Computed values

CsP (space group P212121) / r2SCAN+rVV10 / net moment: 0.0 μB per atom
Cs2NbO3F (space group Cm) / r2SCAN+rVV10 / net moment: 0.0 μB per atom
Y3P2Se (space group Immm) / r2SCAN / net moment: 0.0 μB per atom
HgAs2O6 (space group P-31m) / HSE06+D3 / net moment: 0.0 μB per atom